PtThTe2 (P3m1); HSE06, on rev-vdW-DF2's cells; HSE06 band gap change under 1% in-plane tensile strain 184.7 meV